First-principles data

r2SCAN predicts that dysprosium zirconium nitride (DyZr3N2) (space group R-3m) (remark: 4f moments left out; the magnetic order is undecided) has a magnetic moment of 0.0 μB/atom. r2SCAN gives Ca2(BO3)F (space group Pnma) a magnetic moment of 0.0 μB/atom. r2SCAN predicts that manganese gold silicide (MnAuSi2) (space group Amm2) has a magnetic moment of 0.0 μB/atom. r2SCAN gives TiWC2 (space group R-3m) a magnetic moment of 0.0 μB/atom. r²SCAN+rVV10 gives mercury gallium tin arsenide (HgGa6SnAs8) (space group F-43m) a magnetic moment of 0.0 μB/atom. r2SCAN gives the Cr-Mn-Ir-Pt compound Cr2Mn2Ir3Pt (space group P-4m2) a magnetic moment of 0.2 μB/atom. r2SCAN predicts that calcium lanthanum iron silicide (Ca3LaFe4Si4) (space group P4mm) has a magnetic moment of 0.0 μB/atom. r²SCAN+rVV10 predicts that lanthanum niobium fluoride (LaNbF7) (space group P1) has a magnetic moment of 0.0 μB/atom. r2SCAN gives MgVCrCuZnSn (space group Cm) (remark: the magnetic order is undecided) a magnetic moment of 0.1 μB/atom. r2SCAN gives vanadium nickel carbide (VNiC) (space group Cmcm) a magnetic moment of 0.0 μB/atom. r²SCAN+rVV10 gives MgAu2S2 (space group P-1) a magnetic moment of 0.0 μB/atom. r²SCAN+rVV10 predicts that SnGeO4 (space group I41/amd) has a magnetic moment of 0.0 μB/atom. r²SCAN+rVV10 gives titanium gold arsenide (Ti2Au5As2) (space group I4/mmm) a magnetic moment of 0.0 μB/atom. r²SCAN+rVV10 predicts that scandium titanium manganese phosphide (Sc3TiMnP5) (space group R3m) has a magnetic moment of 0.0 μB/atom. r²SCAN+U predicts that NiCr2GeO6 (space group R3) has a magnetic moment of 0.2 μB/atom. r²SCAN+rVV10 gives zirconium tin selenide (Zr2SnSe6) (space group P-31m) a magnetic moment of 0.0 μB/atom. r2SCAN predicts that lanthanum oxide (La3O4) (space group P-3m1) has a magnetic moment of 0.0 μB/atom. r²SCAN+rVV10 gives GaP3N6 (space group C2/c) a magnetic moment of 0.0 μB/atom. r²SCAN+U predicts that Fe12V5O26(PO4) (space group C2) has a magnetic moment of 0.0 μB/atom. r2SCAN gives thorium vanadium nitride (ThVN3) (space group R3c) a magnetic moment of 0.0 μB/atom. r2SCAN predicts that calcium carbide (Ca4C3) (space group R-3) has a magnetic moment of 0.0 μB/atom. r2SCAN predicts that the Y-Cr-Sn compound Y2Cr3Sn5 (space group Pmma) has a magnetic moment of 0.0 μB/atom. r²SCAN+rVV10 gives NiBSb2 (space group Cmmm) a magnetic moment of 0.0 μB/atom. r²SCAN+rVV10 predicts that the K-Ga-Sn compound KGaSn7 (space group P-43m) has a magnetic moment of 0.0 μB/atom.